DFT results

Task: estimate the HSE06 hybrid DFT result for the (100) facet of CuPd₂Zr in #139 (5.9 Å slab).
Answer: workfunction 4.07 eV

Q: What does r2SCAN meta-GGA give for the (110) facet of Co₃MoTi₄ in #123 (8.5 Å slab)?
A: The workfunction is 4.24 eV.